Computed values

Calculations on Cu3TaS2Te2 in Cmm2 (at 6 GPa) with HSE06 yield a computed Eg^dir of 2.107 eV.